Simulation summary

Calculations on Co4YbCaGe4 [Cmmm] with DFT-HSE06 yield a N(E) within ~0.4 eV of E_F of 0.260 states/eV per atom and a formation energy referenced to the I4/mmm phases of YbCo2Ge2 and CaCo2Ge2 of -0.450 meV/atom.